Calculations on trigonal Zr6O in P-31c with r2SCAN yield an energy of formation of -0.88 eV per atom.
Calculations on tetragonal Pd4Ba2Sb3P in P-4m2 with r2SCAN yield a wavelength (dip in reflectance) of 470 nm and a reflectance (dip in reflectance) of 22 %.